Calculated properties

DFT-HSE06 run on B4 ZnO, palladium-for-zinc substitution (Pd_Zn), charge 0, spin 1, about Cs symmetry, nucleus: Zn with 4 O at 1.96 to 1.99 Å, 3.12 Å from the atom with the most spin, mean of 2 alike (remark: the isotropic part lacks core polarization) finished: ⁶⁷Zn Fermi contact parameter a = -1.87 MHz, ⁶⁷Zn dipolar hyperfine coupling T (A∥ = a_iso + 2T) = -0.19 MHz
DD-PBE0 on HSE06 geometries run on alpha-Al2O3 [R-3c], Zn on Al's site next to interstitial H, charge +2, spin 1, about C1 symmetry, nucleus: Zn with 3 O at 1.86 to 1.89 Å, part of the defect, 3.12 Å from the atom with the most spin (remark: the isotropic part lacks core polarization) finished: ⁶⁷Zn Fermi contact parameter a = -0.30 MHz, ⁶⁷Zn dipolar hyperfine coupling T (A∥ = a_iso + 2T) = 0.10 MHz